Calculated properties

Ge₂PtTi₆ (P-62m, #189) was studied in WC, where its cell volume per atom equals 16.1 Å³ per atom.